Simulation summary

Y/Cl co-substituted anatase TiO₂ with 1 Y on the Ti sublattice and 1 Cl on the O sublattice per 16 f.u., lowest in energy of the configurations tested, no applied stress, space group Pm
functional: r²SCAN+rVV10
remark: not checked against measurements
ECN of Y: 5.9
maximum yttrium offset with respect to its site in the ideal structure: 0.05 Å
maximum oxygen offset with respect to its site in the ideal structure: 0.37 Å
maximum chlorine offset with respect to its site in the ideal structure: 0.98 Å